{"formula": "In2Al5As6Bi", "sg": "R3m", "xc": "DFT-r2SCAN", "mean atomic volume [A^3/atom]": 25.5}
{"formula": "Sb2O3", "sg": "#11", "xc": "rev-vdW-DF2", "remark": "doubtful", "harmonic mean of the directional hole effective masses [mₑ]": 1.336}
{"formula": "La4Ag2InGa", "sg": "R-3m", "xc": "DFT-PBEsol", "E_f [eV per atom]": -0.38}
{"formula": "spinel ZnGa2O4", "sg": "#227", "case": "uniaxially strained by +1.6% along [001]", "xc": "vdW-DF3-opt1", "mean atomic volume [A^3/atom]": 10.5}